First-principles data

P3 Pt4 Sr2 [I$\bar{4}$m2]
functional: r2SCAN
reflectance dip wavelength: 480 nm
dip reflectance: 35 %

HfCuIn [P63mc]
functional: r2SCAN
reflectance dip wavelength: 520 nm
dip reflectance: 45 %

ZrRh2Cu [Fm-3m]
functional: r2SCAN
reflectance dip wavelength: 620 nm
dip reflectance: 47 %

Au1 Ga3 Mg3 Pd2 [P$\bar{6}$2m]
functional: r2SCAN
reflectance dip wavelength: 430 nm
dip reflectance: 48 %

Cr1 Mn2 Ru1 [P4/mmm]
functional: r2SCAN
reflectance dip wavelength: 610 nm
dip reflectance: 47 %

ZrVAl [P4mm]
functional: r2SCAN
reflectance dip wavelength: 440 nm
dip reflectance: 53 %

Ag1 Ga4 Mg5 [P4/mmm]
functional: r2SCAN
reflectance dip wavelength: 500 nm
dip reflectance: 64 %

Cu1 Ge2 Pt3 Sc3 [P$\bar{6}$2m]
functional: r2SCAN
reflectance dip wavelength: 620 nm
dip reflectance: 43 %

Al1 Co1 Ir1 Nb1 [F$\bar{4}$3m]
functional: r2SCAN
reflectance dip wavelength: 560 nm
dip reflectance: 48 %

Mo6 Nb5 W1 [Immm]
functional: r2SCAN
reflectance dip wavelength: 550 nm
dip reflectance: 53 %

Cr1 Fe1 Rh2 [I$\bar{4}$m2]
functional: r2SCAN
reflectance dip wavelength: 520 nm
dip reflectance: 59 %

Sc2MgPd5 [Pbam]
functional: r2SCAN
reflectance dip wavelength: 720 nm
dip reflectance: 56 %